Simulation summary

We ran r²SCAN on orthorhombic OsIrO₄ (Cmmm) and found that its density is 11.61 g/cm³, its cohesive energy is 5.47 eV/atom and its states at Fermi level is 0.187 per eV per atom.
When CaBe2Sb2 (P-3m1) is calculated with r²SCAN, the density is 4.52 g/cm³ and the energy above competing phases is 50 meV/atom.
When monoclinic cobalt pyroarsenate (Co₂As₂O₇) (Cm) is calculated with r²SCAN+U, the density is 4.82 g/cm³ and the energy above competing phases is 17 meV/atom.
We ran r²SCAN+rVV10 on Tl2BrCl (R-3m) and found that its density is 6.40 g/cm³, its energy above competing phases is 36 meV/atom and its cohesive energy is 2.92 eV/atom.